Task: estimate the HSE result for Ti3Cu2Ga3 [P-62m] (remark: doubtful: it includes the strain energy of another functional's geometry).
Answer: formation energy -0.29 eV/atom

Q: What does HSE give for intermetallic Al₃CoNi [P3m1]?
A: The formation energy is -0.45 eV/atom.